RaFeTeO6 (No. 149), neutral native iron interstitial (Fe_{i}), 27-site supercell, all Δμ = 0 relative to the elemental phases | SOGGA11 (remark: doubtful: it includes the strain energy of another functional's geometry) | defect formation energy 3.5 eV
AlGa3Ti2O10 (No. 8) | MACE-MPA-0 (machine-learned potential) | shear modulus (Hill average) 66.03 GPa | Young's modulus (Hill average) 173.5 GPa | highest zone-centre vibration of the computed cell 820.5 cm⁻¹ | energy of mixing from Al2TiO5 and Ga2TiO5 in the Cmcm structure 3.448 meV/atom | Poisson's ratio (Hill average) 0.314 | longitudinal speed of sound in a polycrystal 7.327 km/s
Ta2WC3 (No. 139) | PET-OMAD-S (machine-learned potential) | volume 11 Å³ per atom
LaPtGe3 (No. 10) | PET-MAD-S 1.6 (machine-learned potential) | volume 21 Å³ per atom